Crystal; System; Theory; Remark; Result
AlH₂(Me-amd)* decomposition to AlH₂* and Me-amd* on Rh(111); Me-amd: N,N'-dimethylacetamidinate; harmonic transition-state theory on RPBE//rev-vdW-DF2; a bond is so stretched that an adsorbate may be little more than its pieces; "decadic logarithm of the forward rate coefficient in s⁻¹ at 200 °C -6.1; decadic logarithm of the forward rate coefficient in s⁻¹ at 300 °C -3.3; decadic logarithm of the forward rate coefficient in s⁻¹ at 400 °C -1.4; log10(k_rev/s⁻¹) at 300 °C, per site at unit coverages 10.2"
C54 titanium disilicide; top surface (101), transport along [101̄], monocrystalline, completely diffuse boundary scattering, a shortest and c longest lattice parameter; r2SCAN + a Boltzmann size-effect model; "not checked against measurements; its bulk resistivity comes from a calculation that missed its lab check"; "resistivity at 295 K for a film thickness of 5 nm 23.9 μΩ-cm; resistivity at 295 K for a film thickness of 10 nm 17.9 μΩ-cm; resistivity at 295 K for a film thickness of 20 nm 14.6 μΩ-cm"
Al(N(CH₃)₂)(C₂H₅)* → Al(N(CH₃)₂)* + C₂H₅* on the Al-terminated Al₃Ti(110) surface; -; r2SCAN+rVV10//rev-vdW-DF2; "the same calculation in rev-vdW-DF2 missed its lab check; the top lies below the separated reactants or products"; reaction barrier measured from the adsorbed reactant 0.97 eV
CHCHCHCHCH* → CHCHCHCH* + CH* on hex. MoSi₂(101̄1) (Si-term.); -; r2SCAN+rVV10//rev-vdW-DF2; the same calculation in rev-vdW-DF2 missed its lab check; reaction barrier measured from the adsorbed reactant 1.16 eV